First-principles data

At the DFT-r2SCAN level, a Si vacancy near the interface of SiO2 on Si0.75Ge0.25(001) strained to Si (3.5 Å into the Si0.75Ge0.25 from interface 1) (remark: one site in one model; one charge is only metastable; a nearby site is lower; a lower state of another sort isn't counted; includes a wider rearrangement of the stack; the same calculation in HSE06 missed its lab check) shows a transition level above valence band of Si0.75Ge0.25 (+1/0) of -0.46 eV.